hexagonal Na3Sb [P63/mmc]
functional: r²SCAN
mean electron mass: 0.12 m_e

hexagonal TaReS2Te2 [P-6m2, hexagonal]
functional: rev-vdW-DF2
density of states within about 0.2 eV of the Fermi level: 0.712 states/eV per atom